DFT results

Compound & Symmetry & System & Functional & Remark & Result \\
\hline
RuIr & #166 & - & GGA-PBEsol & - & density of states within about 0.2 eV of the Fermi energy 0.888 states/eV per atom; mean carrier speed at the Fermi energy 7.176 10⁵ m/s \\
delafossite PdCoO₂ & - & ε_[11̄00] = -1.5%, uniaxial & GGA-PBEsol & doubtful & density of states within about 0.2 eV of the Fermi energy 0.164 states/eV per atom \\
BaSrFeBiO₆ & #216 & +2.4% equibiaxial strain in (001) & LDA & not the ground state; doubtful & density of states within about 0.2 eV of the Fermi energy 0.080 states/eV per atom; spin polarisation in the vicinity of the Fermi level -72.21 % \\
Ni4NbZrSi4 & Cmmm & - & WC & - & density of states within about 0.2 eV of the Fermi energy 0.598 states/eV per atom \\